Simulation summary

Compound  Space group  Case  Method  Result
In8P5Sb3  Pm  -  PET-MAD-S 1.6 (machine-learned potential)  cell volume per atom 29.0 Å3/atom
orthorhombic BeZnSeTe  Pmm2  (100) plane strained biaxially by +3.6%  PBE+D3(BJ)  maximum first-shell Se–neighbour separation r_max 2.460 Å; strain perpendicular to the (100) plane -0.648 %